We ran DFT (r2SCAN) on TiSi2 (Strukturbericht C54), (113) twin boundary, Al on Ti site (in place of one titanium atom 1.2 Å off the boundary plane, one impurity atom per 0.72 nm², indexed with a < b < c) (remark: not checked against measurements) and found that its segregation energy from a substitutional site in bulk TiSi2 (negative if bound) is -1.39 eV.